Calculations on a lone copper atom on platinum (111) carrying 25% of a monolayer of nitrogen with RPBE (remark: not checked against measurements; the added element's arrangement is assumed) yield an E_d (hopping, easiest direction) of 0.188 eV.
With HSE06//r2SCAN+rVV10, we obtain for Mn adatom on monolayer MoS₂, biaxial tensile strain ε = 1.5%, single-adatom limit (remark: the same calculation in r2SCAN+rVV10 missed its lab check on barriers; the program warned about an electronic state; may depend on the cell and k-mesh; assumes that the spin changes freely along the path; functionals disagree on its spin) an E_d (hopping, easiest direction) of 0.240 eV.
With r2SCAN+rVV10, we obtain for a single adatom of H on a one-layer-thick MoSe₂ sheet (remark: this method missed its lab check on barriers; it may desorb before it hops) an E_d (hopping, easiest direction) of 1.099 eV.
With RPBE, we obtain for a single hydrogen atom on the (0001) face of zinc (remark: the same calculation in r2SCAN+rVV10 missed its lab check on barriers) an E_d (hopping, easiest direction) of 0.139 eV.
With RPBE, we obtain for a single Ag adatom on bare CoSi2(111), ending in a Si-Co-Si trilayer (remark: the same calculation in r2SCAN+rVV10 missed its lab check on barriers) an E_d (hopping, easiest direction) of 0.339 eV.
With r2SCAN+rVV10, we obtain for one W adatom on the Au(111) surface biaxially compressed by 3% (remark: not checked against measurements; a lower site may have been missed; the adatom is metastable, as it's lower once it enters or rearranges the surface) an E_d (hopping, easiest direction) of 0.064 eV and an E_exch, barrier for swapping with a top-layer atom of 0.330 eV.
With RPBE, we obtain for an isolated Ag adatom on Ag(111) biaxially stretched by 1.5% (remark: not checked against measurements) an E_d (hopping, easiest direction) of 0.057 eV.
Calculations on an isolated Mo atom adsorbed on the basal plane of single-layer 1T-PtSe₂ with DFT (PBEsol) (remark: the same calculation in r2SCAN+rVV10 missed its lab check on barriers; the adatom is metastable, as it's lower once it enters or rearranges the surface; it may sink or react before it hops; assumes that the spin changes freely along the path) yield an E_d (hopping, easiest direction) of 1.089 eV.
With rev-vdW-DF2, we obtain for one adsorbed F atom on the bare (110) surface of InP (remark: the same calculation in r2SCAN+rVV10 missed its lab check on barriers) an E_d (hopping, easiest direction) of 0.206 eV and a second-lowest directional hopping barrier for surface diffusion of 0.767 eV.
With RPBE, we obtain for an isolated Co adatom on Ru(0001) with 25% Mo in the top layer (remark: not checked against measurements; the added element's arrangement is assumed) an E_d (hopping, easiest direction) of 0.317 eV.
With RPBE, we obtain for a single hafnium atom on the (111) face of palladium (remark: the same calculation in r2SCAN+rVV10 missed its lab check on barriers; the slab's magnetism may be an artefact) an E_d (hopping, easiest direction) of 0.085 eV.
Calculations on one adsorbed Na atom on the bare (10-10) surface of AlN with DFT (PBEsol) (remark: the same calculation in r2SCAN+rVV10 missed its lab check on barriers) yield an E_d (hopping, easiest direction) of 0.063 eV and a second-lowest directional hopping barrier for surface diffusion of 0.724 eV.
With RPBE, we obtain for a single Ge adatom on Rh(100) (remark: the same calculation in r2SCAN+rVV10 missed its lab check on barriers) an E_d (hopping, easiest direction) of 0.846 eV and an E_exch, barrier for swapping with a top-layer atom of 1.137 eV.
With HSE06//r2SCAN+rVV10, we obtain for a single adatom of Bi on a one-layer-thick MoTe₂ sheet (remark: the same calculation in r2SCAN+rVV10 missed its lab check on barriers) an E_d (hopping, easiest direction) of 0.027 eV.
With r2SCAN+rVV10, we obtain for a single Cu adatom on Al(111) with Cu in a quarter of its top layer (remark: not checked against measurements; the adatom is partly embedded, or the surface buckles under it; the added element's arrangement is assumed) an E_d (hopping, easiest direction) of 0.831 eV and an E_exch, barrier for swapping with a top-layer atom of 0.326 eV.
Calculations on an isolated W adatom on Cu(111) with 25% Mg in the top layer with RPBE (remark: not checked against measurements; functionals disagree on its spin; the added element's arrangement is assumed) yield an E_d (hopping, easiest direction) of 0.774 eV and an E_exch, barrier for swapping with a top-layer atom of 0.516 eV.
Calculations on Au adatom on monolayer WSe₂, biaxial tensile strain ε = 3%, single-adatom limit with HSE06//r2SCAN+rVV10 (remark: the same calculation in r2SCAN+rVV10 missed its lab check on barriers) yield an E_d (hopping, easiest direction) of 0.007 eV.
Calculations on a single zinc atom on the (100) face of molybdenum with DFT (PBEsol) (remark: the same calculation in r2SCAN+rVV10 missed its lab check on barriers) yield an E_d (hopping, easiest direction) of 0.829 eV, a second-lowest directional hopping barrier for surface diffusion of 0.988 eV and an E_exch, barrier for swapping with a top-layer atom of 1.315 eV.
With HSE06//r2SCAN+rVV10, we obtain for a single Al adatom on clean α-Al₂O₃(0001) (remark: the same calculation in r2SCAN+rVV10 missed its lab check on barriers) an E_d (hopping, easiest direction) of 0.817 eV.
Calculations on a single Ti adatom on Ir(110) with RPBE (remark: the same calculation in r2SCAN+rVV10 missed its lab check on barriers) yield an E_d (hopping, easiest direction) of 0.382 eV, a second-lowest directional hopping barrier for surface diffusion of 1.270 eV and an E_exch, barrier for swapping with a top-layer atom of 0.769 eV.
With rev-vdW-DF2, we obtain for Pd/m-ZrO₂(-111) (single adatom, clean surface) (remark: the same calculation in r2SCAN+rVV10 missed its lab check on barriers) an E_d (hopping, easiest direction) of 0.517 eV and a second-lowest directional hopping barrier for surface diffusion of 0.557 eV.
With r2SCAN+rVV10, we obtain for Au adatom on monolayer WS₂, biaxial tensile strain ε = 3%, single-adatom limit (remark: this method missed its lab check on barriers) an E_d (hopping, easiest direction) of 0.099 eV.
With DFT (PBEsol), we obtain for Pt/graphene (single adatom) at 3% biaxial tension (remark: the same calculation in r2SCAN+rVV10 missed its lab check on barriers) an E_d (hopping, easiest direction) of 0.157 eV.
Calculations on an isolated Na atom adsorbed on the basal plane of single-layer 1T-HfS₂ with rev-vdW-DF2 (remark: the same calculation in r2SCAN+rVV10 missed its lab check on barriers) yield an E_d (hopping, easiest direction) of 0.123 eV.
Calculations on a single B adatom on bare cubic TaN(100), distorted with rev-vdW-DF2 (remark: the same calculation in r2SCAN+rVV10 missed its lab check on barriers; a lower site may have been missed; the adatom is metastable, as it's lower once it enters or rearranges the surface; it may sink or react before it hops; a soft, vacancy-free slab, unlike the real crystal) yield an E_d (hopping, easiest direction) of 1.911 eV and a second-lowest directional hopping barrier for surface diffusion of 2.024 eV.
Calculations on an isolated P atom adsorbed on the basal plane of single-layer 1T-SnS₂ with HSE06//r2SCAN+rVV10 (remark: the same calculation in r2SCAN+rVV10 missed its lab check on barriers) yield an E_d (hopping, easiest direction) of 0.302 eV.
With r2SCAN+rVV10, we obtain for a single In atom adsorbed on bare Ge(100) in the p(2×2) asymmetric-dimer reconstruction (remark: this method missed its lab check on barriers; may depend on the cell and k-mesh) an E_d (hopping, easiest direction) of 0.191 eV and a second-lowest directional hopping barrier for surface diffusion of 0.241 eV.
With HSE06//r2SCAN+rVV10, we obtain for one adsorbed Ni atom on the bare (110) surface of GaAs (remark: the same calculation in r2SCAN+rVV10 missed its lab check on barriers; the adatom is metastable, as it's lower once it enters or rearranges the surface; it may sink or react before it hops) an E_d (hopping, easiest direction) of 0.447 eV.
With DFT (PBEsol), we obtain for an isolated Ga adatom on Cl-terminated Si(100)-(2×1) (one Cl per dimer atom) (remark: the same calculation in r2SCAN+rVV10 missed its lab check on barriers) an E_d (hopping, easiest direction) of 0.551 eV.
With r2SCAN+rVV10, we obtain for one adsorbed Pt atom on the bare (110) surface of InAs (remark: this method missed its lab check on barriers; the adatom is metastable, as it's lower once it enters or rearranges the surface; it may sink or react before it hops; probably depends on the cell's size) an E_d (hopping, easiest direction) of 0.395 eV.
Calculations on a single Ti adatom on bare TiN(111), ending in Ti with RPBE (remark: the same calculation in r2SCAN+rVV10 missed its lab check on barriers; the program warned about an electronic state; the slab's magnetism may be an artefact) yield an E_d (hopping, easiest direction) of 0.100 eV.
Calculations on one Ni adatom on the Ta(110) surface biaxially compressed by 3% with DFT (PBEsol) (remark: not checked against measurements) yield an E_d (hopping, easiest direction) of 0.472 eV.